Computed values

formula, symmetry, system, functional, remark, principal ¹⁷⁷Hf hyperfine value (smallest in size) [MHz], principal ¹⁷⁷Hf hyperfine value (middle in size) [MHz], principal ¹⁷⁷Hf hyperfine value (largest in size) [MHz]
o-hafnium oxide, No. 29, "Sr_Hf–V_O, charge +1, spin 1/2, on the O site with 3 Hf at a mean 2.10 Å, about C1 symmetry, nucleus: Hf with 7 O at 2.09 to 2.24 Å, 3.79 Å from the atom with the most spin", HSE06, this charge is never the stable one; the electron may be partly the host's own; the isotropic part lacks core polarization, -8.10, -11.1, -11.7